Calculations on Zr₂CSi in Pmc2₁, No. 26 with r²SCAN yield a ρ_calc of 6.300 g/cm^3, an average distance from each atom to its closest neighbor of 2.365 Å, an a-axis length of 3.416 Å, a b lattice parameter of 5.066 Å, a c of 6.779 Å and an avg. 1NN shell distance (Zr site) of 2.758 Å.